We ran vdW-DF2 on orthorhombic MgCdNi₄Ga₂ (Cmmm) and found that its lowest optical phonon at the zone centre (negative if imaginary) is 49.26 cm⁻¹.

We ran rMS-RPBEl on tetragonal HfZr₄Ag (P4/mmm) and found that its density of states within about 0.2 eV of the Fermi level is 1.105 states/eV per atom.

We ran GGA-PBEsol on tetragonal Cs₂N₃I (P4/mbm) (remark: doubtful) and found that its hole mass (harmonic mean over directions) is 1.377 m_e.

We ran HSE06 hybrid DFT on SrCaCu2As2 (P-3m1) (+1.5% uniaxial strain along [0001]) and found that its theoretical smallest direct gap is 0.881 eV.

When monoclinic PtSe₂O₈ (C2/m) (on the lattice of PtS2O8) is calculated with HSE06 hybrid DFT, the theoretical band gap is 3.60 eV.

When orthorhombic ScFeCo (Imma) is calculated with PBEsol+DMFT, the largest lasting moment of a d shell in the paramagnet is 1.331 μB, the largest instantaneous moment of a d shell is 2.147 μB and the mass enhancement of the quasiparticles is 2.448.

We ran GGA-PBEsol on orthorhombic WCo₅ (Cmmm) and found that its formation energy is 0.00 eV per atom.

We ran CHGNet 0.3.0 (machine-learned potential) on hexagonal Mo₂GaC (P-6m2) (+0.75% shear strain between [1-100] and [11-20]) and found that its energy relative to the unstrained cell is 0.013 meV/atom and its shear stress is 0.147 GPa.